First-principles data

Task: estimate the DFT (PBEsol) result for KNaH2O2 in Pm.
Answer: K-site bond length averaged over the 15 nearest neighbours 2.918 angstrom